compound & space group & case & method & bulk modulus K [GPa] \\
\hline
Mg₃SbAs & P2/m & (1+1) SL & PET-MAD-S 1.6 (machine-learned potential) & 49 \\
zinc-blende Si₀.₅Ge₀.₅ & - & (1+1) SL & LAK & 81 \\